HfGeSe (P4/nmm, no. 129)
functional: r²SCAN+rVV10
ρ_calc: 9.81 g/cm^3
ΔE vs. competing phases: -54 meV atom⁻¹
cohesion energy: 5.57 eV per atom
density of states at the Fermi level: 0.11 per eV per atom
measured: density = 9.8 g/cm³ (tetragonal, X-ray density from lattice parameters)

MnCu5Be2 (P4/mmm)
functional: r²SCAN
ρ_calc: 7.40 g/cm^3
ΔE vs. competing phases: 35 meV atom⁻¹
cohesion energy: 3.84 eV per atom
density of states at the Fermi level: 0.30 per eV per atom

Cu2AlRhO4 (R-3m)
functional: r²SCAN
ρ_calc: 6.18 g/cm^3
ΔE vs. competing phases: 31 meV atom⁻¹
cohesion energy: 5.04 eV per atom

Na2MgSn (P63/mmc)
functional: r²SCAN+rVV10
ρ_calc: 2.88 g/cm^3
cohesion energy: 2.17 eV per atom

Y5Ni2In (I4/mcm)
functional: r²SCAN
ρ_calc: 5.65 g/cm^3
ΔE vs. competing phases: 31 meV atom⁻¹
cohesion energy: 4.40 eV per atom

intermetallic Y3Ni (Cmcm, no. 63), no spin
functional: r²SCAN
ρ_calc: 5.00 g/cm^3
cohesion energy: 4.42 eV per atom
density of states at the Fermi level: 1.301 per eV per atom

actinium palladium silicide (AcPdSi) (I41md, no. 109)
functional: r²SCAN
ρ_calc: 8.32 g/cm^3
ΔE vs. competing phases: -34 meV atom⁻¹
cohesion energy: 5.03 eV per atom
density of states at the Fermi level: 0.57 per eV per atom

intermetallic Pt3Ga7 (Im-3m, no. 229)
functional: r²SCAN
ρ_calc: 10.47 g/cm^3
ΔE vs. competing phases: 9 meV atom⁻¹
cohesion energy: 4.25 eV per atom
density of states at the Fermi level: 0.23 per eV per atom